{"formula": "free-standing fluorite (Fm-3m) CeO2(110) slab with 8 cation layers", "case": "biaxially strained by -2%, no adsorbates", "xc": "r2SCAN+rVV10", "remark": "not checked against measurements", "mean cation q_Bader (cation layer 1 from the surface, two-face average) [e]": 2.31, "mean cation q_Bader (cation layer 2 from the surface, two-face average) [e]": 2.38, "mean cation q_Bader (cation layer 3 from the surface, two-face average) [e]": 2.38, "mean cation q_Bader (cation layer 4 from the surface, two-face average) [e]": 2.38}
{"formula": "slab model of the monoclinic Hf0.5Zr0.5O2 (111) surface (P21/c, free-standing, 3 cation layers)", "case": "alternate-plane Hf/Zr ordering, with in-plane lattice relaxation, areas of the bulk-truncated slab, bare surfaces", "xc": "r2SCAN+rVV10", "remark": "not checked against measurements", "mean cation q_Bader (cation layer 1 from the surface, two-face average) [e]": 2.62, "mean cation q_Bader (cation layer 2 from the surface, two-face average) [e]": 2.66}
{"formula": "slab model of the monoclinic HfO2 (010) surface (P21/c, free-standing, 6 cation layers)", "case": "surface loading of 1 H2O for every 26 Å² of each face", "xc": "r2SCAN+rVV10", "remark": "not checked against measurements; sensitive to the arrangement of H", "average cation Bader charge in cation layer 1 (counted from the surface with the higher vacuum level) [e]": 2.64, "average cation Bader charge in cation layer 2 (counted from the surface with the higher vacuum level) [e]": 2.65, "average cation Bader charge in cation layer 3 (counted from the surface with the higher vacuum level) [e]": 2.65, "average cation Bader charge in cation layer 4 (counted from the surface with the higher vacuum level) [e]": 2.65, "average cation Bader charge in cation layer 5 (counted from the surface with the higher vacuum level) [e]": 2.65, "average cation Bader charge in cation layer 6 (counted from the surface with the higher vacuum level) [e]": 2.64}
{"formula": "unsupported (100) nanosheet comprising 6 cationic layers of orthorhombic Pca21-ZrO2", "case": "c-axis polarization, substitution of 2 Cl for one O on both sides of the slab (1 per side, cell area 26 Å²)", "xc": "r2SCAN+rVV10", "remark": "not checked against measurements", "mean cation q_Bader (cation layer 1 from the surface, two-face average) [e]": 2.58, "mean cation q_Bader (cation layer 2 from the surface, two-face average) [e]": 2.67, "mean cation q_Bader (cation layer 3 from the surface, two-face average) [e]": 2.68}
{"formula": "free-standing (100)-oriented anatase TiO2 film (I41/amd, 8 cation layers thick)", "case": "2×1 surface supercell (72 Å²), each surface carrying 4 substitutional NH on O sites", "xc": "r2SCAN+rVV10", "remark": "not checked against measurements", "mean cation q_Bader (cation layer 1 from the surface, two-face average) [e]": 2.21, "mean cation q_Bader (cation layer 2 from the surface, two-face average) [e]": 2.32, "mean cation q_Bader (cation layer 3 from the surface, two-face average) [e]": 2.35, "mean cation q_Bader (cation layer 4 from the surface, two-face average) [e]": 2.36}
{"formula": "freestanding (11-20)-oriented film of wurtzite AlN (P63mc, 7 cation layers thick)", "case": "uncovered surfaces", "xc": "r2SCAN+rVV10", "remark": "not checked against measurements", "mean cation q_Bader (cation layer 1 from the surface, two-face average) [e]": 2.35, "mean cation q_Bader (cation layer 2 from the surface, two-face average) [e]": 2.42, "mean cation q_Bader (cation layer 3 from the surface, two-face average) [e]": 2.41, "mean cation q_Bader (cation layer 4 from the surface, two-face average) [e]": 2.42}